DFT results

## SiH$_2$OCH(CH$_2$N(CH$_3$)$_2$)(CH$_3$)* → SiHOCH(CH$_2$N(CH$_3$)$_2$)(CH$_3$)* + H* on the Si-terminated NiSi$_2$(111) surface
harmonic transition-state theory on rev-vdW-DF2 results
remark: this method missed its lab check on barriers
log10 of the forward rate constant in s⁻¹ at 200 °C: 3.5
log10 of the forward rate constant in s⁻¹ at 300 °C: 5.2
log10 of the forward rate constant in s⁻¹ at 400 °C: 6.4
log10 of the reverse rate coefficient in s⁻¹ per surface site at 300 °C, for unit coverages of the reacting species: 7.6

## Langmuir–Hinshelwood step H$_2$* + I* → HI* + H* on Si-terminated TaSi$_2$(10$\bar{1}$2)
harmonic transition-state theory on optB88-vdW//rev-vdW-DF2 results
remark: the same calculation in rev-vdW-DF2 missed its lab check on barriers; the surface itself rearranges
log10 of the forward rate constant in s⁻¹ at 200 °C, per site at unit coverages: -4.3
log10 of the forward rate constant in s⁻¹ at 300 °C, per site at unit coverages: -1.8
log10 of the forward rate constant in s⁻¹ at 400 °C, per site at unit coverages: -0.1

## the reaction Al(C2H5)2Cl* → Al(C2H5)2* + Cl* on Al-terminated θ-CuAl2(001)
harmonic transition-state theory on optB88-vdW//rev-vdW-DF2 results
remark: the same calculation in rev-vdW-DF2 missed its lab check on barriers
log10 of the forward rate constant in s⁻¹ at 200 °C: 8.9
log10 of the forward rate constant in s⁻¹ at 300 °C: 9.5
log10 of the forward rate constant in s⁻¹ at 400 °C: 9.9
log10 of the reverse rate coefficient in s⁻¹ per surface site at 300 °C, for unit coverages of the reacting species: 12.9
log10 of the reactive sticking coefficient at 300 °C: 0.0

## ring cleavage of surface-bound cyclo[CCCH$_2$CHCHCHCHCH] to give the open-chain species CH$_2$CHCHCHCHCHCC* on Cu(111)
harmonic transition-state theory on r²SCAN+rVV10//rev-vdW-DF2 results
remark: the same calculation in rev-vdW-DF2 missed its lab check on barriers
log10 of the forward rate constant in s⁻¹ at 200 °C: 3.8
log10 of the forward rate constant in s⁻¹ at 300 °C: 5.6
log10 of the forward rate constant in s⁻¹ at 400 °C: 6.9
log10(k_−1/s⁻¹), reverse step, T = 300 °C: 5.4

## CHNH$_2$* → CHNH* + H* on the Ni/Si-terminated NiSi(010) surface (lattice parameters b < a < c)
harmonic transition-state theory on r²SCAN+rVV10//rev-vdW-DF2 results
remark: the same calculation in rev-vdW-DF2 missed its lab check on barriers
log10 of the forward rate constant in s⁻¹ at 200 °C: 5.5
log10 of the forward rate constant in s⁻¹ at 300 °C: 6.8
log10 of the forward rate constant in s⁻¹ at 400 °C: 7.8
log10 of the reverse rate coefficient in s⁻¹ per surface site at 300 °C, for unit coverages of the reacting species: 2.9

## cleavage of adsorbed BN(C(CH$_3$)(NCH$_3$))(CH$_3$) into surface-bound N,N'-dimethylacetamidinate and B* on the (10$\bar{1}$5) face of ruthenium, Me-amd: N,N'-dimethylacetamidinate
harmonic transition-state theory on RPBE//rev-vdW-DF2 results
log10 of the forward rate constant in s⁻¹ at 200 °C: 3.7
log10 of the forward rate constant in s⁻¹ at 300 °C: 5.3
log10 of the forward rate constant in s⁻¹ at 400 °C: 6.4
log10 of the reverse rate coefficient in s⁻¹ per surface site at 300 °C, for unit coverages of the reacting species: 6.3

## Rh(211): SiH$_3$OC(CH$_3$)(CHC(CH$_3$)(O))* -> SiH$_2$OC(CH$_3$)(CHC(CH$_3$)(O))* + H*
harmonic transition-state theory on r²SCAN+rVV10//rev-vdW-DF2 results
remark: the same calculation in rev-vdW-DF2 missed its lab check on barriers; a lower, chelated state may have been missed; it probably has a faster way to split; the saddle is mainly another motion than the bond's breaking; the slab's lower magnetic state isn't used
log10 of the forward rate constant in s⁻¹ at 200 °C: 12.3
log10 of the forward rate constant in s⁻¹ at 300 °C: 12.4
log10 of the forward rate constant in s⁻¹ at 400 °C: 12.5

## the reaction TiI* → Ti* + I* on N/Ti-terminated TiN(100)
harmonic transition-state theory on r²SCAN+rVV10//rev-vdW-DF2 results
remark: the same calculation in rev-vdW-DF2 missed its lab check on barriers
log10 of the forward rate constant in s⁻¹ at 200 °C: 0.0
log10 of the forward rate constant in s⁻¹ at 300 °C: 2.1
log10 of the forward rate constant in s⁻¹ at 400 °C: 3.5
log10 of the reverse rate coefficient in s⁻¹ per surface site at 300 °C, for unit coverages of the reacting species: 12.7

## the reaction CHC* → CH* + C* on Hf/N-terminated HfN(100)
harmonic transition-state theory on r²SCAN+rVV10//rev-vdW-DF2 results
remark: the same calculation in rev-vdW-DF2 missed its lab check on barriers; the program warned about an electronic state
log10 of the forward rate constant in s⁻¹ at 200 °C: -15.4
log10 of the forward rate constant in s⁻¹ at 300 °C: -10.6
log10 of the forward rate constant in s⁻¹ at 400 °C: -7.1
log10 of the reverse rate coefficient in s⁻¹ per surface site at 300 °C, for unit coverages of the reacting species: 3.2

## bond-breaking step that turns adsorbed CH$_2$N into adsorbed HCN plus hydrogen adatom on Co/Si-terminated CoSi(100)
harmonic transition-state theory on RPBE//rev-vdW-DF2 results
log10 of the forward rate constant in s⁻¹ at 200 °C: 6.2
log10 of the forward rate constant in s⁻¹ at 300 °C: 7.5
log10 of the forward rate constant in s⁻¹ at 400 °C: 8.5
log10 of the reverse rate coefficient in s⁻¹ per surface site at 300 °C, for unit coverages of the reacting species: 9.6

## Ti(CH$_3$)Cl$_3$_ads → Ti(CH$_3$)Cl$_2$_ads + Cl_ads on silicon-terminated TiSi$_2$(111) with the C54 structure
harmonic transition-state theory on optB88-vdW//rev-vdW-DF2 results
remark: the same calculation in rev-vdW-DF2 missed its lab check on barriers
log10 of the forward rate constant in s⁻¹ at 200 °C: 4.5
log10 of the forward rate constant in s⁻¹ at 300 °C: 6.0
log10 of the forward rate constant in s⁻¹ at 400 °C: 7.0
log10 of the reactive sticking coefficient at 300 °C: -2.6

## H$_2$(ads) → 2 H(ads) on Ni(111)
harmonic transition-state theory on optB88-vdW//rev-vdW-DF2 results
remark: the same calculation in rev-vdW-DF2 missed its lab check on barriers; it probably has a faster way to split
log10 of the forward rate constant in s⁻¹ at 200 °C: 12.8
log10 of the forward rate constant in s⁻¹ at 300 °C: 12.9
log10 of the forward rate constant in s⁻¹ at 400 °C: 12.9
log10 of the reverse rate coefficient in s⁻¹ per surface site at 300 °C, for unit coverages of the reacting species: 7.0
log10 of the reactive sticking coefficient at 300 °C: -0.2